First-principles data

r2SCAN+rVV10//rev-vdW-DF2 predicts that the reaction H2O* + F* → HF* + OH* on Ir(211) precovered with 12.8 F per nm² (1.09 nm² cell) (remark: not checked against measurements; the layer rearranges into a higher form than its reference, and a lower one may exist; an adsorbed state may be short-lived) has a reaction energy with each species adsorbed separately of -0.32 eV.